First-principles data

## AlSb(110)/Ga2AsP(112) [zincblende (110)]
r²SCAN+rVV10 with HSE06 band edges results
valence band offset of AlSb with respect to Ga2AsP: 0.0970 eV
conduction band offset of AlSb with respect to Ga2AsP: -0.109 eV

## In2Ge2O7(110)/Te(10-10)
r²SCAN+rVV10 with HSE06 band edges results
valence band offset of In2Ge2O7 with respect to Te: -3.70 eV
conduction band offset of In2Ge2O7 with respect to Te: -0.235 eV

## Pm-3m PbTiO3(100) on Fd-3m Ge(100)
r²SCAN+rVV10 with HSE06 band edges results
valence band offset of PbTiO3 with respect to Ge: -2.50 eV
conduction band offset of PbTiO3 with respect to Ge: -0.468 eV

## R-3m RbPrSe2(10-11) on F-43m GaAs(110)
r²SCAN+rVV10 with HSE06 band edges results
remark: 4f levels left out
valence band offset of RbPrSe2 with respect to GaAs: -0.676 eV
conduction band offset of RbPrSe2 with respect to GaAs: 0.533 eV

## P42/mnm TiO2(110) on I41/amd ScVO4(100)
r²SCAN+rVV10 with HSE06 band edges results
valence band offset of TiO2 with respect to ScVO4: 0.680 eV
conduction band offset of TiO2 with respect to ScVO4: -0.0847 eV

## Fm-3m CaO(100) on R-3c GaBO3(10-14)
r²SCAN+rVV10 with HSE06 band edges results
valence band offset of CaO with respect to GaBO3: 2.96 eV
conduction band offset of CaO with respect to GaBO3: 1.96 eV

## MgBr2(0001)/Ta3N5(001)
r²SCAN+rVV10 with HSE06 band edges results
valence band offset of MgBr2 with respect to Ta3N5: -3.18 eV
conduction band offset of MgBr2 with respect to Ta3N5: 0.0430 eV

## P21/m ZrSe3(101) on P43212 SiO2(101)
r²SCAN+rVV10 with HSE06 band edges results
valence band offset of ZrSe3 with respect to SiO2: 3.37 eV
conduction band offset of ZrSe3 with respect to SiO2: -3.27 eV